- tetragonal Al1 Co2 Rh1 in P4/mmm: r²SCAN+rVV10 volume 12.4 Å³ per atom
- cubic O1 Zn1 in F-43m: PBE0@PBE computed band gap 3.16 eV [experiment: band gap = 3.27 eV (zinc blende)]
- trigonal Hf1 N1 Ta1 in P3m1: PET-OMat-S (machine-learned potential) elastic constant C44 105.5 GPa, Poisson's ratio (Hill average) 0.280, longitudinal speed of sound in a polycrystal 4.982 km/s, transverse speed of sound in a polycrystal 2.753 km/s, elastic Debye temperature 375.0 K
- Ga2B2AsSb3 in R3m: DFT-LDA computed band gap 0.00 eV
- tetragonal Ir1 Ni1 Pt1 Ta1 in I-4m2: MACE-MPA-0 (machine-learned potential) volume 14.6 Å³ per atom
- Ba2ScO4 in I4/mmm: HSE volume 16.4 Å³ per atom
- monoclinic Ba4 Bi4 Cd1 Mg1 in Cm: GGA-PBEsol (remark: doubtful: the gap is so narrow that the bands may be inverted) hole mass (harmonic mean over directions) 0.131 m_e
- Mg3CdO4 in Imm2: GGA-PBEsol (remark: without LO-TO splitting) highest zone-center phonon frequency 582 cm⁻¹